{"formula": "R-3m Sb2Te3(0001) on P212121 BaSiO3(001)", "xc": "r2SCAN+rVV10", "work of separation [J/m²]": 0.275, "shortest distance across [Å]": 3.02, "interface dipole [eV]": 0.353}
{"formula": "CrB-type VB", "sg": "Cmcm", "xc": "r2SCAN+rVV10", "formation energy [eV/atom]": -0.94, "observed": "formation enthalpy = -138.49 kJ/mol, or -0.71768 eV/atom (298 K)"}
{"formula": "Sr/InP(110) interface", "xc": "DFT-r2SCAN", "interface energy [J/m²]": -2.64}
{"formula": "Tb/CdS(000-1) interface", "xc": "DFT-r2SCAN", "interface energy [J/m²]": -4.21}
{"formula": "TiGe2(111) (Fddd) on a ZnCN2(110) (I-42d) substrate", "xc": "r2SCAN+rVV10", "remark": "this method failed a lab check: work of separation", "work of separation [J/m²]": 0.529}
{"formula": "PbS(110) (Fm-3m) on an InTaO4(110) (P2/c) substrate, coincidence cell 2", "xc": "r2SCAN+rVV10", "work of separation [J/m²]": 0.690, "shortest distance across [Å]": 2.41, "interface dipole [eV]": -0.342}
{"formula": "ThTe(111) (Pm-3m) on a ZrO2(110) (P21/c) substrate", "xc": "r2SCAN+rVV10", "shortest distance across [Å]": 2.21, "interface dipole [eV]": 0.529}
{"formula": "Pm-3m BaMoO3(110) on F-43m CdS(110)", "xc": "r2SCAN+rVV10", "shortest distance across [Å]": 2.46, "interface dipole [eV]": -0.997}
{"formula": "TaB(010) (Cmcm) on a Cu(100) (Fm-3m) substrate, coincidence cell 3", "xc": "r2SCAN+rVV10", "work of separation [J/m²]": 4.17, "shortest distance across [Å]": 2.38}
{"formula": "HfNi/a-SiO2 interface", "xc": "DFT-r2SCAN", "remark": "a learned potential made the glass", "effective work function [eV]": 3.76, "work function of the parted electrode [eV]": 3.69, "unrelaxed work of separation [J/m²]": 2.23}
{"formula": "Rh(111) on ZrO2(210) (polar orthorhombic hafnia structure)", "xc": "r2SCAN+rVV10 with HSE06 band edges", "electron barrier [eV]": 2.53}
{"formula": "interface between Cu(111) and corundum-type Al2O3(01−12)", "xc": "r2SCAN+rVV10", "remark": "this method failed a lab check: a work of adhesion's change between two substrates", "work of separation [J/m²]": 1.15, "work of adhesion (at most twice the metal's surface energy) [J/m²]": 1.15, "contact angle [degrees]": 112, "observed": "Cu on Al2O3 (a-Al2O3): work of adhesion = 0.49 J/m² (liquid metal)"}
{"formula": "P-4m2 Si3Ge(112) [diamond structure (110)] on F-43m InSb(110)", "xc": "r2SCAN+rVV10 with HSE06 band edges", "valence offset (film less substrate) [eV]": -0.184, "conduction offset (film less substrate) [eV]": 0.552}
{"formula": "Cu3TaS4(110) (P-43m) on a WS2(0001) (P63/mmc) substrate", "xc": "r2SCAN+rVV10", "work of separation [J/m²]": 0.382, "shortest distance across [Å]": 2.20, "interface dipole [eV]": 0.456}
{"formula": "NdTe(100) (Fm-3m) on a CaO(100) (Fm-3m) substrate", "xc": "r2SCAN+rVV10", "remark": "this method failed a lab check: work of separation", "work of separation [J/m²]": 0.502}
{"formula": "Os/Si(001) interface", "xc": "r2SCAN with HSE06 band edges", "electron barrier [eV]": 0.581, "hole barrier [eV]": 0.538, "observed": "Os on Si: Schottky barrier for electrons = 0.7 eV (300 K, n-type, highest reported value)"}
{"formula": "Tc3Ti on amorphous Al2O3", "xc": "r2SCAN with HSE06 band edges", "remark": "a learned potential made the glass; doubtful", "hole barrier [eV]": 4.21}
{"formula": "Cmcm BaZnOS(010) on R-3c AlF3(11-20)", "xc": "r2SCAN+rVV10 with HSE06 band edges", "valence offset (film less substrate) [eV]": 6.31, "conduction offset (film less substrate) [eV]": -1.06}
{"formula": "LaTi/a-HfO2 interface", "xc": "DFT-r2SCAN", "remark": "a learned potential made the glass; this method failed a lab check: effective work function on HfO₂", "effective work function [eV]": 3.26}
{"formula": "Ag/InAs(110) interface", "xc": "DFT-r2SCAN", "interface energy [J/m²]": 0.704}
{"formula": "Pbca HfO2(010) on Fm-3m Cs2ZrCl6(100)", "xc": "r2SCAN+rVV10", "work of separation [J/m²]": 0.441, "shortest distance across [Å]": 2.63, "interface dipole [eV]": 1.97}
{"formula": "Cmc21 Rb2Se3(110) on Fd-3m Ge(111)", "xc": "r2SCAN+rVV10 with HSE06 band edges", "valence offset (film less substrate) [eV]": -1.25, "conduction offset (film less substrate) [eV]": -0.379}
{"formula": "Fm-3m NiSi2(111) on F-43m BP(111)B, fit 2", "xc": "r2SCAN+rVV10", "shortest distance across [Å]": 1.87, "interface dipole [eV]": -0.441}
{"formula": "P6/mmm YGa2(11-20) on Fd-3m C(110)", "xc": "r2SCAN+rVV10 with HSE06 band edges", "remark": "this method failed a lab check: a barrier's change between two metals on one substrate", "electron barrier [eV]": 4.32, "hole barrier [eV]": 0.983}